Simulation summary

PBE0-D3(BJ) predicts that gaseous Si3H8 has a distance from the central Si to the ligand H atom of 1.489 angstrom, a Si-Si distance (centre to ligand) of 2.338 Å and an intrinsic atomic orbital partial charge on the central silicon of 0.15 e.